- WTiS₃Te (space group P3m1, trigonal): GGA-PBEsol magnetization M 0.00 μB per atom
- Sc₃GaSe₄Te₂ (space group C2, monoclinic): HSE calculated band-gap energy 0.64 eV